Calculations on the (10-10) face of Co3U2Si (P6_3/mmc) (13.1 Å slab) with DFT-PBEsol yield an electronic density of states near the Fermi level (within about 0.2 eV) of 1.660 states/eV per atom, a spin polarisation of the electronic states near the Fermi level of 10.19 % and a highest spin moment of any atom of 1.270 Bohr magnetons.